Computed values

The Cd vacancy next to a F dopant on a Te site (V_{Cd}–F_{Te}) in cadmium telluride (defect charge -1, Cs point symmetry) was studied in HSE06 at r2SCAN's lattice, where its mean distance from F to 2 Cd neighbours (for the defect's F, 64-site cell, one k-point) equals 2.212 Å.